formula	symmetry	case	method	average outward relaxation of the first-neighbor shell around the defect [Å]	largest host-atom relaxation distance [Å]
ordered GeSe₀.₅Te₀.₅	R3m, No. 160	point defect V_Te[0], 28-atom cell	r²SCAN+rVV10	-0.132	0.316
Ag₅Al	P4/mmm, No. 123	point defect Al_Ag[0] (site 3 of 3), 24-atom cell	r²SCAN	-0.021	0.031
LiScPdSn	F4̄3m, No. 216	point defect Sc_Li[0], 32-atom cell	r²SCAN	0.068	0.082
Pt₂AgSe₃	P3̄m1, No. 164	point defect Ag_Pt[0] (6-fold site), 36-atom cell	r²SCAN	0.160	0.161